Simulation summary

formula & case & method & remark & result \\
\hline
a free-standing (111) film of 5 cation layers cut from polar orthorhombic (Pca21) Hf0.5Zr0.5O2 & polar axis c, Hf and Zr in alternate planes, with 4 H2O taken up on each face and 1 × (H⁺ taken off on the positive face and H⁺ added on the negative face) per 45 Å² cell & r2SCAN+rVV10 & not checked against measurements & mean bond length of OH bound to 2 cations (at the polarization's positive face) 2.25 Å; mean Bader charge of OH bound to 2 cations (at the polarization's positive face) -0.70 e; mean bond length of OH bound to 3 cations (at the polarization's positive face) 2.29 Å; mean Bader charge of OH bound to 3 cations (at the polarization's positive face) -0.69 e; mean bond length of H2O bound to 1 cation (at the polarization's positive face) 2.29 Å; mean Bader charge of H2O bound to 1 cation (at the polarization's positive face) 0.00 e \\
a free-standing (001) film of 6 cation layers cut from polar orthorhombic (Pca21) HfO2 & polar axis c, with 2 H2O taken up on each face and 1 × (H⁺ taken off on the positive face and H⁺ added on the negative face) per 26 Å² cell & r2SCAN+rVV10 & not checked against measurements & mean bond length of OH bound to 2 cations (at the polarization's negative face) 2.18 Å; mean Bader charge of OH bound to 2 cations (at the polarization's negative face) -0.68 e; mean bond length of H2O bound to 1 cation (at the polarization's negative face) 2.25 Å; mean Bader charge of H2O bound to 1 cation (at the polarization's negative face) -0.02 e \\
isolated slab with 4 metal-atom layers built from bulk P21/c ZrO2 in the (001) orientation & surface loading of 2 H2O for every 27 Å² of each face & r2SCAN+rVV10 & not checked against measurements & mean bond length of OH bound to 2 cations (at the surface) 2.20 Å; mean Bader charge of OH bound to 2 cations (at the surface) -0.71 e; mean bond length of H2O bound to 1 cation (at the surface) 2.38 Å; mean Bader charge of H2O bound to 1 cation (at the surface) 0.01 e \\